Calculated properties

HfS3Se7Zr4 (P3m1, trigonal), uniaxial [11-20] strain of +3%, laterally clamped by rVV10 -> elastic strain energy 7.671 meV atom⁻¹, uniaxial stress σ (positive in tension) 3.164 GPa